## bare (111)-oriented platinum surface, surface Pt atom (bonded to 11 Pt, and to Al of the adsorbate; 2.2 Å below the adsorbate-free surface's top heavy atom; one of 3 alike) beside the adsorbed product of the step AlMe2* → AlMe* + Me* (earlier: AlMe3 monomer dissociates at its bond to Me), coverage 0.94 per nm²
r2SCAN+rVV10 results
remark: one Me had left the Al atom beforehand, which the equation doesn't show; the program warned about the relaxation's electronic state; the product may have lower forms
Pt-Pt bond length (min): 2.72 Å
largest bond length d(Pt–Pt): 2.81 Å
length of the Pt-Al bond to the adsorbed species: 2.66 Å